Calculated properties

[AM05+SOC] PdNi2Tl (P4/mmm, #123): net magnetization = 0.17 μB per atom
[DFT-LDA] TiNi3 (Pm-3m, #221), cell parameters taken from TiIr3: net magnetization = 0.00 μB per atom
[vdW-DF-cx] ZrIrCoAl (F-43m, #216), (001)-plane biaxial strain: +2.4%, cell clamped out of plane: net magnetization = 0.26 μB per atom
[DFT (PBEsol)] Ni8Li3Cu (P-3m1): net magnetization = 0.25 μB per atom
[DFT (PBEsol)] Ba2LaRuO6 (R-3, #148), biaxial ε_∥ = +0.75%, (0001) plane (remark: not the ground state): net magnetization = 0.30 μB per atom
[r2SCAN meta-GGA] Zr2TiPd2In3 (Amm2, #38): net magnetization = 0.03 μB per atom
[HSEsol] CrCuTe4 (P2/m), +3% biaxial strain in the (100) plane, other dimensions held: net magnetization = 0.51 μB per atom
[WC] CrNbHfN3 (Imm2): net magnetization = 0.38 μB per atom
[DFT (PBEsol)] RhCo4 (I4/m, #87): net magnetization = 1.48 μB per atom
[HSE06 hybrid DFT] TiAg (Pmma), +2.4% biaxial strain in the (010) plane, other dimensions held: net magnetization = 0.78 μB per atom
[OFR2] TaMoS3Te (P3m1, #156), biaxial ε_∥ = +2%, (0001) plane: net magnetization = 0.12 μB per atom
[WC] VCu2 (Cmcm), on the lattice of VAu2: net magnetization = 0.00 μB per atom
[DFT (PBEsol)] LaTiBN (P4/nmm): net magnetization = 0.25 μB per atom
[DFT-LDA] Ni2In-type MnCoGe, uniaxial strain ε = +3% along [11-20]: net magnetization = 1.00 μB per atom; vs measured: unstrained MnCoGe (Ni2In type, P63/mmc): saturation moment per atom = 0.9 μB
[r2SCAN meta-GGA] Zr3V3SiAs2 (P-62m, #189), cell parameters taken from Zr3Ti3SiAs2: net magnetization = 0.48 μB per atom
[r2SCAN meta-GGA] Co2ZnSn (Fm-3m, #225), (110)-plane biaxial strain: +2.4%, cell clamped out of plane: net magnetization = 0.36 μB per atom
[HSE06 hybrid DFT] Pt8NiAu (P4/m) (remark: doubtful): net magnetization = 0.49 μB per atom
[HSE06 hybrid DFT] MnZnSe2 (R-3m, #166) (remark: not the ground state): net magnetization = 1.25 μB per atom
[r2SCAN meta-GGA] MnTiNbAu (P4mm): net magnetization = 0.70 μB per atom
[DFT (PBEsol)] tetragonal perovskite SRO (I4/mcm, #140), uniaxial strain ε = -1% along [001]: net magnetization = 0.31 μB per atom; vs measured: unstrained SrRuO3 (orthorhombic perovskite, Pnma): saturation moment per atom = 0.28 μB
[HSE06 hybrid DFT] NaCoF6 (R-3, #148), cell parameters taken from NaIrF6: net magnetization = 0.25 μB per atom
[vdW-DF-cx] FePtF6 (R-3, #148): net magnetization = 0.50 μB per atom
[DFT (PBEsol)] CrTiSiC3 (P3m1), on the lattice of WTiSiC3: net magnetization = 0.30 μB per atom
[r2SCAN meta-GGA] TiAu2 (I4/mmm, #139), biaxial ε_∥ = +2.4%, (100) plane: net magnetization = 0.20 μB per atom